MoGeO2 [R-3m] by LDA (remark: doubtful) → density of electronic states g(E) within roughly 0.2 eV on either side of the Fermi level 0.337 states/eV per atom
ordered Cd1.5Zn0.5In [P4/mmm] by LDA → density of electronic states g(E) within roughly 0.2 eV on either side of the Fermi level 0.356 states/eV per atom
PtPd3 [Cmmm] by r2SCAN → density of electronic states g(E) within roughly 0.2 eV on either side of the Fermi level 1.919 states/eV per atom, avg. Fermi velocity v_F 2.722 10⁵ m/s, Drude plasma energy ħω_p averaged over directions 6.954 eV, direction-averaged ρλ 4.927 10⁻¹⁶ Ω m², relative energy E_rel (reference: Pm-3m structure) -3.18 meV/atom
MgPt6Ag [Fm-3m] by HSE06 (remark: doubtful) → density of electronic states g(E) within roughly 0.2 eV on either side of the Fermi level 0.684 states/eV per atom
TaIrNi [Imm2] by HSE06 → density of electronic states g(E) within roughly 0.2 eV on either side of the Fermi level 0.240 states/eV per atom, avg. Fermi velocity v_F 5.335 10⁵ m/s
CaCuNiGa2 [I-4m2] by r2SCAN → density of electronic states g(E) within roughly 0.2 eV on either side of the Fermi level 0.504 states/eV per atom, Drude plasma energy ħω_p averaged over directions 5.984 eV, in-plane Drude plasma frequency 6.195 eV, direction-averaged ρλ 9.673 10⁻¹⁶ Ω m², ρλ figure of merit for basal-plane transport 8.719 10⁻¹⁶ Ω m²
NiSi2 [Fm-3m], +2.25% biaxial strain in the (110) plane, other dimensions held by HSE06 → density of electronic states g(E) within roughly 0.2 eV on either side of the Fermi level 0.244 states/eV per atom, avg. Fermi velocity v_F 7.871 10⁵ m/s, strain energy per atom 14.74 meV/atom, mean in-plane stress σ_∥ (positive = tensile) 7.812 GPa
CuAl2-type FeGe2 by r2SCAN+rVV10 → density of electronic states g(E) within roughly 0.2 eV on either side of the Fermi level 0.392 states/eV per atom, spin polarization P close to the Fermi level -9.23 %, largest local spin magnetic moment μ_spin 2.001 Bohr magnetons; vs measured: ordered moment = 1 μB (for Fe, 4.2 K, approximate)
Sn3S5Te [P3m1] by rev-vdW-DF2 → density of electronic states g(E) within roughly 0.2 eV on either side of the Fermi level 0.183 states/eV per atom
Ba2MnO3 [Immm] by PBEsol → density of electronic states g(E) within roughly 0.2 eV on either side of the Fermi level 0.190 states/eV per atom, spin polarization P close to the Fermi level -10.44 %, Voigt–Reuss–Hill shear modulus 43.68 GPa, polycrystalline Young's modulus (Hill) 112.7 GPa, largest local spin magnetic moment μ_spin 2.830 Bohr magnetons, Hill-averaged Poisson ratio 0.290
MoP [P-6m2], -1% biaxial strain in the (11-20) plane by BLYP → density of electronic states g(E) within roughly 0.2 eV on either side of the Fermi level 0.466 states/eV per atom, avg. Fermi velocity v_F 5.331 10⁵ m/s, Drude plasma energy ħω_p averaged over directions 5.077 eV, direction-averaged ρλ 11.53 10⁻¹⁶ Ω m², strain energy per atom 3.974 meV/atom, mean in-plane stress σ_∥ (positive = tensile) -4.103 GPa
PdIn [Pm-3m] by SOGGA → density of electronic states g(E) within roughly 0.2 eV on either side of the Fermi level 0.332 states/eV per atom, avg. Fermi velocity v_F 10.34 10⁵ m/s